Simulation summary

Calculations on off-center Cl on Nb's site in Nb (Im-3m) with r2SCAN yield a relaxation volume (216-site supercell) of 1.4 Å³, a distance from the defect atom to the nearest Nb atom of 2.53 Å, a displacement of the Cl defect atom from the center of its site of 0.84 Å and a Bader charge of the Cl defect atom of -0.96 e.
Calculations on Zr5AgIn3 (P63/mcm) (r2SCAN structure) with PBEsol + Boltzmann transport with a constant mean free path (remark: the same calculation in r2SCAN missed its lab check; a component's sign depends on the scattering that is assumed; so anisotropic that a polycrystal's value can lie far from the mean) yield an ordinary weak-field Hall coefficient at 295 K (negative if electron-like) (field along a) of 0.573 ×10⁻¹⁰ m³/C, an ordinary weak-field Hall coefficient at 295 K (negative if electron-like) (field along c) of 4.34 ×10⁻¹⁰ m³/C and an ordinary weak-field Hall coefficient at 295 K (negative if electron-like) (averaged over directions) of 1.83 ×10⁻¹⁰ m³/C.
Calculations on vacancy-mediated ruthenium diffusion in titanium silicon carbide (P6₃/mmc, No. 194) (occupying the Si lattice site, associated with a missing Si atom) with r2SCAN (remark: this method missed its lab check; a lower path may be missing; diffusion in real samples may be far faster) yield an activation energy of diffusion with equilibrium vacancies (against bulk Si) of 2.79 eV.
Calculations on MoO2Cl2 adsorbed on a full inhibitor layer of butanethiol (bound by BuSH + OH* → C4H9S* + H2O; 3.3 per nm²), less one molecule per cell, on amorphous HfO₂ with 6.7 OH/nm² (slab cell with a surface area of 1.19 nm²) with r2SCAN+rVV10 (remark: one patch of a glass that a learned potential made) yield a shortest distance from the molecule's Cl to the surface's H of 2.33 Å, a shortest distance from the molecule's O to the surface's H of 1.90 Å, a shortest distance from the molecule's Mo to the surface's O of 2.14 Å, a height of the precursor's Mo above the undisturbed layer's top heavy atom of -0.1 Å and a net Bader charge of the adsorbed molecule of -0.15 e.
Calculations on gaseous Si(NH2)(OMe)2 (name: amidodimethoxosilicon) with B2GP-PLYP-D3(BJ)//ωB97X-D3(BJ) (remark: not checked against measurements) yield a vertical ionization energy of 7.52 eV, an adiabatic ionization energy of 5.74 eV, a vertical electron affinity of 0.31 eV, an adiabatic electron affinity of 1.10 eV and an anion vertical detachment energy of 2.01 eV.
With rev-vdW-DF2, we obtain for a single Co adatom on uncoated GaN(101̄0) (remark: the same calculation in r2SCAN+rVV10 missed its lab check on barriers; assumes that the spin changes freely along the path; functionals disagree on its spin) a hopping diffusion barrier in the easiest direction of 0.330 eV and a hopping diffusion barrier in the second easiest direction of 1.381 eV.
Calculations on the initial uptake of tetrakis(tert-butoxo)hafnium after the inhibitor (dimethylamino)trimethylsilane (100 Pa; a full layer wherever it stays) on bare copper(111) versus amorphous SiO₂, OH coverage 4.1 nm⁻² (10 Pa precursor partial pressure) with transition-state theory on optB88-vdW//r2SCAN+rVV10 (no better than guessing on published processes) (remark: r2SCAN+rVV10 missed its lab check on sticking probabilities; first steps on ideal surfaces, not a film's selectivity; one patch of a glass that a learned potential made; the slab has a lower form; this approach missed its lab check on selectivity; uptake on SiO2 is rough) yield a log10 of the uptake rate on Cu(111) over that on SiO2 (150 °C) of 25.2.
Calculations on a 3-atom Pt cluster on Si(111), with one H on each top Si atom (lowest form found, including any reaction with the surface) with rev-vdW-DF2 (remark: the same calculation in r2SCAN+rVV10 missed its lab check; it reacts with the surface, and a lower structure may well be missing) yield a binding energy per atom against isolated adatoms (positive if bound) of 0.56 eV and an energy per atom relative to the bulk metal of 0.86 eV.
Calculations on gaseous Pd(PF3)⁻ (doublet, anion of: (trifluorophosphine)palladium) with ωB97X-D3(BJ) yield a zero-point energy of 0.255 eV, a lowest harmonic wavenumber of 126 cm-1 and a highest harmonic wavenumber of 819 cm-1.
Calculations on Ni on Si's site in zinc-blende GeSi (F-43m) (ordered model, neutral, 1e20 defects/cm³) with PBEsol (partly with r2SCAN force constants) + T-matrix and Boltzmann transport (remark: the same calculation in r2SCAN missed its lab check; rough, as its electronic state depends on the k-points; the real, disordered material conducts heat much less well; the force constants are rough; sensitive to a small gap between the defect's levels) yield a lattice thermal conductivity at 300 K (free paths limited by boundaries to 20 nm) of 6.46 W/(m K), a lattice thermal conductivity at 300 K (free paths limited by boundaries to 100 nm) of 11.6 W/(m K) and a lattice thermal conductivity at 300 K (free paths limited by boundaries to 1000 nm) of 15.9 W/(m K).
With DD-RSH-CAM, we obtain for a magnesium interstitial in anosovite-type tantalum(V) nitride (remark: a further charge may be stable; a lower state may be missing; this method missed its lab check) a highest stable charge of 2 e and a lowest stable charge of 0.00 e.
Calculations on an In atom (bonded to 5 O; 2.17 Å from the defect) at an O vacancy (charge +2; the missing O was bonded to 2 In and 1 Ga; nearest metals In at 2.2 Å, In at 2.5 Å, Ga at 3.0 Å, Ga at 3.1 Å and In at 3.3 Å) in a-InGaZnO (In:Ga:Zn = 3:1:2) with r2SCAN (remark: not checked against measurements; a learned potential made the glass; includes a lasting rearrangement of the glass; without the cell's charged background, about 0.2 eV higher per unit of positive charge; with the core hole its sign may differ) yield an initial-state In 1s binding-energy shift (relative to its element's mean in the defect-free film) of 0.44 eV and an initial-state In 1s binding-energy shift (relative to the same atom without the defect) of 0.01 eV.
With ωB97M-V//ωB97X-D3(BJ), we obtain for gaseous Ir(PF3)3 (name: tris(trifluorophosphine)iridium) a Ir 5d share of the extra electron's orbital in the relaxed anion of 49 %, a P 3p share of the extra electron's orbital in the relaxed anion of 22 %, a P 3s share of the extra electron's orbital in the relaxed anion of 13 %, a F 2p share of the extra electron's orbital in the relaxed anion of 9 %, a share of the extra electron's orbital in the relaxed anion that lies outside the free atoms' occupied shells of 7 % and a root-mean-square radius of the extra electron's orbital in the relaxed anion of 1.8 Å.
Calculations on gallium substituting for tin in rutile tin dioxide (charge 0, spin 1/2, about C2v symmetry, nucleus: Ga with 6 O at 1.90 to 2.20 Å, part of the defect, 2.2 Å from the atom with the most spin) with HSE06 (remark: the isotropic part lacks core polarization) yield a principal ⁶⁹Ga hyperfine value (smallest in size) of -26.0 MHz, a principal ⁶⁹Ga hyperfine value (middle in size) of -26.4 MHz and a principal ⁶⁹Ga hyperfine value (largest in size) of -26.5 MHz.
With transition-state theory on rev-vdW-DF2//r2SCAN+rVV10, we obtain for the reaction MoCl5 → MoCl4* + Cl* (opening one of the surface's Si-N bonds) on a-Si₃N₄ surface at coverages of 4.3 nm⁻² for F and 4.3 nm⁻² for NH (supercell area 1.16 nm², p_gas = 10 Pa) (remark: this method missed its lab check on sticking probabilities; its edge-sharing tetrahedra may be unusually reactive; one patch of a glass that a learned potential made; the slab has a lower form; with estimated vibrations) a log10 of the rate constant of the reaction from the adsorbed state in s⁻¹ (250 °C) of 9.3.
Calculations on C on Si's site next to Hf on Si's site in alpha-quartz SiO2 (P3221) (charge +1, C1 symmetry, local vibrational mode: the 2nd highest of 2) with r2SCAN yield a share of the mode's kinetic energy (on the defect's C) of 0.69, a share of the mode's kinetic energy (on an O 1.28 Å from the defect's C) of 0.15, a share of the mode's kinetic energy (on an O 1.30 Å from the defect's C) of 0.10 and an angle of the motion from the c axis (for the defect's C) of 42 degrees.